First-principles data

| Formula | Case | Method | Remark | Initial-state O 1s binding-energy shift (relative to its element's mean in the defect-free film) [eV] | Initial-state O 1s binding-energy shift (relative to the same atom without the defect) [eV] |
|---|---|---|---|---|---|
| low-density amorphous InGaZnO4 (4.75 g/cm³) | O atom (bonded to 1 In, 1 Ga and 1 Zn; to 2 Ga and 1 Zn without the defect; 2.97 Å from the defect) at interstitial H (charge -1; as a hydroxyl; nearest metals Ga at 2.4 Å, Zn at 2.6 Å, In at 2.6 Å, Ga at 3.0 Å and Ga at 3.1 Å) | r²SCAN | not checked against measurements; a learned potential made the glass; metals trap two of the electrons, and in HSE06 such forms are almost never as stable as charge +1; includes a lasting rearrangement of the glass; without the cell's charged background, about 0.2 eV higher per unit of positive charge; with the core hole its sign may differ | -0.48 | -0.63 |